At the OFR2 level, the neutral As_Cd defect (4-fold site) in Cd4KAs3 (space group R-3m, no. 166) (pure-element reservoirs, 32-atom supercell) (remark: doubtful: it includes the strain energy of another functional's geometry) shows a formation energy E_f of 1.45 eV. At the DFT-LDA level, the S_Se defect (site 2 of 3) in Ba2GeSe4 (space group P21/m, no. 11) (1-in-16 replacement) shows a calculated widest gap in the density of states around EF of 1.387 eV and a calculated energy gap between occupied and unoccupied states of 1.387 eV. According to r2SCAN meta-GGA, the (101) surface plane of Zn2AgY3 (space group P4/mmm, no. 123) (t_film = 13.4 Å) has a DOS near EF (about ±0.2 eV) of 0.831 states/eV per atom. According to r2SCAN meta-GGA, BaSrSeTe (space group R3m) has an average volume per atom of 37.2 Å³ per atom. At the BLYP level, the (110) surface plane of CrTi2Zr2N5 (space group I4/mmm, no. 139) (t_film = 6.6 Å) shows a net spin moment of 0.30 μB/atom. At the BEEF-vdW level, Ga2Pd9Ta (space group I4/mmm, no. 139) shows a DOS near EF (about ±0.4 eV) of 0.447 states/eV per atom. According to HSE06 hybrid DFT, the (110) surface plane of CuRhHf4 (space group P4/mmm, no. 123) (t_film = 9.0 Å) has a work function φ of 3.95 eV. According to DFT-LDA, the neutral Hf_V defect in VHfS4 (space group P-3m1, no. 164) (36 atoms per supercell) (remark: doubtful: the cells may differ in a second way, such as a distortion that only some of them made, so their differences needn't come from the stated change) has a DOS near EF (about ±0.4 eV) of 0.395 states/eV per atom, a total magnetic moment per cell of 5.017 Bohr magnetons and a largest atomic spin magnetic moment of 1.169 Bohr magnetons. At the BLYP level, Ni4Ti5P4 (space group P-1, no. 2) shows a DOS near EF (about ±0.4 eV) of 0.703 states/eV per atom. At the HSE12 level, the neutral H_i defect in BiMn2Te (space group P-6m2, no. 187) (32 atoms per supercell) shows a total magnetic moment per cell of 66.03 Bohr magnetons and a largest atomic spin magnetic moment of 4.343 Bohr magnetons. At the r2SCAN meta-GGA level, CrFe2Al (space group P4/mmm) shows a cell parameter a of 2.797 angstrom and a lattice constant c of 5.694 angstrom. At the HSE12 level, Ni5Co3Ge8 (space group Pm, no. 6) shows a DOS near EF (about ±0.4 eV) of 0.196 states/eV per atom. At the HSE03 level, Al substituting for Ge in Sc4Ge2Sb (space group I-42d) (1 in 8) shows a DOS near EF (about ±0.4 eV) of 0.649 states/eV per atom. At the MACE-MPA-0 (machine-learned potential) level, Rh10SiGe5 (space group Pm) shows a VRH shear modulus G of 70.02 GPa, a Hill-averaged Young's modulus of 187.3 GPa, a highest Γ-point phonon frequency of the simulation cell of 320.0 cm^-1, a ΔH_mix relative to Rh5Si3 (Pbam) and Rh5Ge3 (Pbam) of 5.322 meV per atom, a Hill-averaged Poisson ratio of 0.338 and an aggregate compressional wave velocity VP of 5.254 km/s. At the DFT (PBEsol) level, Ca6Eu (space group R-3, no. 148) shows an average volume per atom of 39.9 Å³ per atom. At the SevenNet-l3i5 (machine-learned potential) level, the (11-20) surface plane of IrKS2 (space group R3m, no. 160) (t_film = 9.2 Å) shows a specific surface energy of 0.62 J m-2.